DFT results

Task: estimate the AM05 result for PS₃Y₄ [Pm-3m, #221] (remark: doubtful: it includes the strain energy of another functional's geometry).
Answer: energy of mixing from YS and YP in the Fm-3m structure -43.57 meV/atom